DFT results

CsAgO [I4/mmm], constrained to the CsAuO lattice; r2SCAN; elastic stiffness constant C33: 46.87 GPa; elastic stiffness constant C44: 5.55 GPa; VRH Poisson's ratio: 0.335; longitudinal acoustic velocity (polycrystalline average): 2.672 km/s; aggregate shear-wave velocity VS: 1.331 km/s; elastic Debye temperature θD: 148.2 K
PbHSeBr [P63mc]; r2SCAN; elastic stiffness constant C33: 21.41 GPa; elastic stiffness constant C44: 6.38 GPa; VRH Poisson's ratio: 0.383
PuSi3 [P4/mmm]; r2SCAN; elastic stiffness constant C33: 205.6 GPa; elastic stiffness constant C44: 91.33 GPa; Γ-point frequency of the computational cell's topmost phonon branch: 302.8 1/cm; largest atomic spin magnetic moment: 4.799 Bohr magnetons; VRH Poisson's ratio: 0.177; longitudinal acoustic velocity (polycrystalline average): 5.025 km/s
Zr2CoPtCu2In2 [P-4m2], constrained to the Zr2CoPtCu2Al2 lattice; PBEsol; elastic stiffness constant C33: 263.6 GPa; elastic stiffness constant C44: 98.27 GPa; VRH Poisson's ratio: 0.373; longitudinal acoustic velocity (polycrystalline average): 5.244 km/s; aggregate shear-wave velocity VS: 2.356 km/s; elastic Debye temperature θD: 321.8 K
Li3CrO3H3 [R3], constrained to the Li3MoO3H3 lattice; PBEsol; elastic stiffness constant C33: 25.50 GPa; elastic stiffness constant C44: 9.18 GPa; VRH Poisson's ratio: 0.208; longitudinal acoustic velocity (polycrystalline average): 4.778 km/s; aggregate shear-wave velocity VS: 2.902 km/s; elastic Debye temperature θD: 446.2 K
KIrTe2 [R-3m]; r2SCAN; elastic stiffness constant C33: 52.99 GPa; elastic stiffness constant C44: 21.80 GPa; VRH Poisson's ratio: 0.262; longitudinal acoustic velocity (polycrystalline average): 3.466 km/s; aggregate shear-wave velocity VS: 1.967 km/s; elastic Debye temperature θD: 213.9 K
HfTa3Nb2Ru6 [P4mm]; PBEsol; elastic stiffness constant C33: 326.7 GPa; elastic stiffness constant C44: 79.97 GPa; VRH Poisson's ratio: 0.350; longitudinal acoustic velocity (polycrystalline average): 5.166 km/s; aggregate shear-wave velocity VS: 2.479 km/s; elastic Debye temperature θD: 331.4 K
LuLa3O [Pm-3m]; r2SCAN; elastic stiffness constant C33: 84.16 GPa; elastic stiffness constant C44: 37.40 GPa; Γ-point frequency of the computational cell's topmost phonon branch: 310.0 1/cm; VRH Poisson's ratio: 0.268; longitudinal acoustic velocity (polycrystalline average): 3.615 km/s; aggregate shear-wave velocity VS: 2.036 km/s